First-principles data

Q: What does vdW-DF2 give for the neutral oxygen interstitial (Oᵢ) in Ca₄MgSe₅ [R3̄m] (relative to the pure elements, supercell of 30 atoms) (remark: doubtful: it includes the strain energy of another functional's geometry)?
A: The formation energy is -1.21 eV.